Calculated properties

According to DFT-r2SCAN, Ca incorporated on the C sublattice in 3C-silicon carbide (F-43m) has a closest calcium–silicon distance, charge state +4 of 2.43 Å, an off-center distance of the Ca dopant, charge state +4 of 0.91 Å, a closest calcium–silicon distance, charge state +3 of 2.44 Å, an off-center distance of the Ca dopant, charge state +3 of 0.96 Å, a closest calcium–silicon distance, charge state +2 of 2.45 Å and an off-center distance of the Ca dopant, charge state +2 of 0.98 Å. According to DFT-r2SCAN, Ca incorporated on the Ge sublattice in zinc-blende GeSi (F-43m) has a closest calcium–silicon distance, charge state 0 of 2.74 Å, an off-center distance of the Ca dopant, charge state 0 of 1.23 Å, a closest calcium–silicon distance, charge state -1 of 2.76 Å, an off-center distance of the Ca dopant, charge state -1 of 1.17 Å, a closest calcium–silicon distance, charge state -2 of 2.78 Å and an off-center distance of the Ca dopant, charge state -2 of 1.14 Å.